Simulation summary

Formula	Space group	Method	Remark	Formation enthalpy [eV atom⁻¹]
Cs2LaBiTe4	P2/m	vdW-DF2	doubtful: it includes the strain energy of another functional's geometry	-1.16
Ca2Mg2Au4AlGa	C222	MS1	-	-0.71
Ta5Ru3	P4/mmm	HSE06 hybrid DFT	doubtful: it includes the strain energy of another functional's geometry	-0.41
K2TeO4	I4/mmm	mBEEF	-	-1.63
Zr3RuAl3Sn2	P-62m	rev-vdW-DF2	-	-0.52
TaNbN	P4/nmm	r2SCAN meta-GGA	-	-0.82
TaGeP	P4/nmm	GGA-PBEsol	-	-0.53
ScTi2N2	Immm	optB86b-vdW	doubtful: it includes the strain energy of another functional's geometry	-1.71
ordered Mg0.5Cd0.5O	Pmmn	DFT-LDA	doubtful: it includes the strain energy of another functional's geometry	-2.09
AgCuGa2O4	P-6m2	WC	-	-1.35
InGa5Sb6	P31m	PET-OMAD-S (machine-learned potential)	-	-0.11
Sc4S	R-3m	GGA-PBEsol	-	-0.74